In1 N1, point defect P(In) / r2SCAN / phosphorus Bader net charge at a total defect charge of +2 3.35 e